Computed values

With PBEsol+SOC, we obtain for YTiHfIr2 [I-4m2] a D(E) averaged from about 0.2 eV below to about 0.2 eV above EF of 0.915 states/eV per atom.